Calculations on a pair made of platinum on a lattice site and tellurium on a lattice site in diamond cubic silicon (charge-state-specific ground-state geometry) with HSE06 yield a (1+/2+) CTL above the VBM of 0.27 eV, a dε(+2/+1)/dP, referenced to the VBM of 0 meV/GPa and a pressure coefficient of the depth of the (+2/+1) charge transition level below the conduction band edge of -18 meV/GPa.
With r2SCAN molecular dynamics, we obtain for one impact of a neutral 50 eV Ne atom on adsorbate-free monoclinic HfO2(-111) (perpendicular incidence, aimed 0.1 Å off the highest Hf atom, path 1.69 Å from O (at the top) and 0.10 Å from Hf (0.9 Å below the top), substrate at 0 K) (remark: the pseudopotentials make the closest collision's repulsion too high; the total energy wasn't well conserved; one trajectory, not a mean) a maximum recoil energy Er,max of O slab atoms of 2.05 eV and a maximum recoil energy Er,max of Hf slab atoms of 16.45 eV.
Calculations on an O atom (of a hydroxyl; neighbours Ga at 1.91 Å (which has 4 O), Ga at 2.27 Å (6 O), In at 2.59 Å (6 O); H at 0.994 Å; 0.99 Å from the defect) at an O vacancy holding two H (charge +2; as one H on metal and a hydroxyl; the missing O was bonded to 2 In and 1 Ga; nearest metals Ga at 1.9 Å, In at 2.3 Å, In at 2.4 Å, In at 3.4 Å and Ga at 3.5 Å) in indium gallium oxide (amorphous, 1 In per 2 Ga) with LAK ΔSCF on r2SCAN geometries (remark: a learned potential made the glass; includes a lasting rearrangement of the glass; without the cell's charged background, about 0.2 eV higher per unit of positive charge) yield an O 1s BE shift vs. mean O BE of the defect-free film of 1.23 eV.
With rev-vdW-DF2, we obtain for an ordered monolayer of the carboxylic acid C12H24O3 (R-COOH → RCOO* + H*, R = 11-hydroxyundecyl, H* on a surface anion) on adsorbate-free monoclinic ZrO2(-111) surface (surface density 4.51 molecules per nm², 2 in each cell) a total number of gauche linkages in the tails of 0 per cell, a ⟨N_bonds⟩ (molecule–surface) of 1.5 per molecule and a bond length ⟨r(O_mol–Zr_surf)⟩ of 2.22 Å.
Calculations on a pair made of boron on the nitrogen site and hydrogen at an interstitial site in h-boron nitride in P63/mmc (at the measured lattice, charge 0, Cs symmetry, local vibrational mode: the only one, mainly a stretch of B-H) with RPBE yield a harmonic wavenumber ν̃ of 2327 cm^-1.
With DD-r2SCAN, we obtain for zinc-site germanium in zincblende zinc sulfide in F-43m (total magnetic moment 0 μB for q = +2 and 1 μB for q = +1) a total mass-weighted distortion ΔQ (+2/+1) of 2.44 amu^½ Å and a largest atomic displacement between the +2 and +1 charge states of 0.17 Å.
With CCSD(T)//ωB97X-D3(BJ), we obtain for the gas-phase dissociative electron attachment e⁻ + PMe2(SiMe3) → PMe2 + SiMe3⁻ (remark: not checked against measurements) a thermochemical onset at 0 K of 2.18 eV.
Calculations on Br-substituted tetragonal MoSi2(110) (one Mo site, 4.6 Å below the Mo/Si-terminated surface) (off-site relaxation of Br) with rev-vdW-DF2 yield a z(Br) − z(top atoms of clean surface) of -3.76 Å, an off-site displacement of Br of 0.91 Å, a distance between Br and the closest Si atom of 2.53 Å, a distance between Br and the closest Mo atom of 2.68 Å, a Bader charge on Br of -0.59 e and a maximum host-atom displacement of 0.80 Å.
With PBEsol on HSE06 geometries, we obtain for a pair made of carbon on a lattice site and sulfur on a lattice site in alpha-germanium (at the measured lattice, charge +1, spin 1/2, about C3v symmetry, nucleus: Ge with 4 Ge at 2.44 to 2.45 Å, 6.37 Å from the atom with the most spin, mean of 3 alike) a Voronoi spin population of the atom of 0.009 electrons.
With RPBE, we obtain for a 5-atom Re cluster on bare β-Mo2N(001) (lowest form found, unreacted with the surface) (remark: the same calculation in r2SCAN+rVV10 missed its lab check; rests on an intact structure that is metastable against reacting with the surface) an energy gain per atom on clustering of isolated adatoms (positive if clustering is favourable) of 1.20 eV, a single-atom removal energy, referenced to an isolated adatom on the surface of 2.42 eV, a ΔE per atom relative to bulk metal of 1.56 eV and a mean adsorption energy per atom relative to free atoms (positive = exothermic) of 5.49 eV.
Calculations on the reaction Al(CH3CH(CH2)CH3)(Me-amd)* → Al(CH3CH(CH2)CH3)* + Me-amd* on Al/Cu-terminated θ-CuAl2(101) (Me-amd: N,N'-dimethylacetamidinate) with rev-vdW-DF2 (remark: DFT didn't follow the whole path) yield an Al-N bond length in the transition state (breaking bond) of 2.97 Å, a ν‡ (magnitude of the imaginary frequency, fixed slab) of 75 cm^-1, a net charge on the adsorbate at the saddle point (Bader partitioning) of -0.37 e and a zero-point energy contribution to the forward activation barrier of 0.00 eV.
Calculations on an O atom (bonded to 3 In and 1 Zn; to 2 In and 1 Zn without the defect; 2.52 Å from the defect) at an O vacancy with one H 2.3 Å away (charge -1; as H on metal; the missing O was bonded to 1 In and 2 Ga; the metals nearest to the vacant site are Ga at 1.7 Å, In at 1.7 Å, Ga at 2.2 Å, Zn at 3.2 Å and In at 3.2 Å) in amorphous In-Ga-Zn oxide (In:Ga:Zn = 2:1:1) with r2SCAN (remark: not checked against measurements; a learned potential made the glass; it may ionize in a larger cell; metals trap two of the electrons, and in HSE06 such forms are almost never as stable as charge +1; without the cell's charged background, about 0.2 eV higher per unit of positive charge; with the core hole its sign may differ) yield an O 1s XPS binding energy shift (initial-state approximation) referenced to the mean of all O sites in the defect-free film of -0.10 eV and a change in the atom's initial-state O 1s binding energy on introducing the defect of -0.06 eV.
Calculations on intermediate 2 of the SiH2(GeH3)-GeH3 + OH⁻ reaction in water (Si–Ge scission, cluster model of SiGe) (no further explicit waters, etchant at 1 mol/L, associative path; at this point: with the bond broken and a new group on the center) with ωB97M-V/SMD//B3LYP-D4 yield an IAO charge on the central Si atom of 0.90 e, an IAO charge q(Ge) of the leaving atom of -0.40 e and a Wiberg bond index of the newly formed Si–O bond of 0.77.
Calculations on CH3CC adsorbed on (110)-oriented, Al/Rh-terminated RhAl after predeposition of 15.8 Al atoms per nm² (simulation cell of 1.01 nm² in the surface plane) with rev-vdW-DF2 (remark: the surface itself rearranges) yield an adsorption-induced work function change of -0.12 eV and a largest harmonic frequency of the adsorbed species of 2987 cm^-1.
Calculations on thermal ALD of Ti5Si3 on Si/Ti-terminated Ti5Si3(0001) from TiCpCl3, then SiH2Cl2 (doses: 10 Pa for 2 s then 100 Pa for 10 s, with 5 s purges) with a mean-field microkinetic model on rev-vdW-DF2 (worse than guessing on published processes) (remark: this model missed its lab check; the model has no sink for the precursor's carbon, so any that stays limits growth; some by-products' volatility is assumed; etching, with solid C favoured; that may be false, as this functional puts deposition too far uphill; the amount may depend on the film's assumed reach) yield a net growth per cycle (GPC) of Si at 400 °C of -5.6 atoms/nm² and a net growth per cycle (GPC) of Ti at 400 °C of -9.4 atoms/nm².
Calculations on La-doped, O-deficient tetragonal HfO2 (P42/nmc) with La on 12.5% of cation sites and compensating vacancies on 3.12% of O sites (in-plane lattice fixed to the polar phase's (001) plane at +2% biaxial strain, most stable orientation of this phase, one Hf28La4O62 special quasirandom structure) with r2SCAN (remark: not checked against measurements; the tetragonal cell is distorted, and is tetragonal only on average) yield a ⟨ε∞⟩ of 4.58.